DFT results

According to PBE, a (010)-oriented surface of Zn3MgO4 (Amm2) (film thickness 7.9 Å) has an ionization potential (IP) of 5.85 eV.
At the MS2 level, Au2CuSn (P4mm) shows an average DOS within approximately ±0.4 eV of the Fermi level of 0.275 states/eV per atom.
At the SevenNet-l3i5+D3(BJ) (machine-learned potential) level, a sheet of Sb4SeSTe4 (Pm) (1 layer) shows a cleavage energy of 0.39 J/m^2.
According to vdW-DF2, the point defect Fe_Mo in MoWNb2S8 (Pmm2) (1 out of 4) (remark: doubtful) has an average DOS within approximately ±0.4 eV of the Fermi level of 0.355 states/eV per atom.
According to PBE, a (010)-oriented surface of zirconium germanate (Cmmm) (film thickness 13.4 Å) has an ionization potential (IP) of 7.25 eV.
At the r2SCAN level, the (010) surface of TiRuO4 (Cmmm) (10.0 Å film) (remark: doubtful) shows an E_vac − E_F of 5.92 eV.
According to r2SCAN+SOC, SnZr3 (Fm-3m) has an average DOS within approximately ±0.4 eV of the Fermi level of 1.130 states/eV per atom.
According to rSCAN, the (110) surface of β-cristobalite SiO2 (I-42d) (8.8 Å film) (remark: doubtful: it includes the strain energy of another functional's geometry) has a surface formation energy of 2.18 J/m^2. Experimentally, SiO2 (phase not stated) has a mean surface energy of 0.287 J/m² (surface free energy in vacuo).